First-principles data

## gallium(III) phosphide (GaP) [No. 216], C_P at the P core of the 30° Shockley partial dislocation, Burgers vector 1/6⟨112⟩, line along ⟨110⟩, glide plane (111), core structure: glide set, with its core atoms paired along the line, one defect per 15.4 Å of line
r²SCAN results
nearest-neighbor distance of C in bulk, q = -1: 2.03 Å
Löwdin atomic charge on C in the bulk (q = -1): -0.76 e